Calculated properties

At the HSE06 level, Ge on Si's site near the interface of SiO2 on Si0.75Ge0.25(110) strained to Si (1.1 Å into the amorphous SiO2 from interface 1, at a site bonded to 4 O) (remark: one site in one model; shallow levels aren't counted) shows a q (E_VBM ≤ E_F ≤ E_CBM, Si0.75Ge0.25) of 0.00 e.
At the TASK level, Hf on Si's site near the interface of pseudomorphic Si0.75Ge0.25 on Si(001) (distance from interface 1 into Si0.75Ge0.25 = 2.1 Å, 4 bonds to Si) (remark: one site in one model; shallow levels aren't counted) shows a q (E_VBM ≤ E_F ≤ E_CBM, Si0.75Ge0.25) of 0.00 e.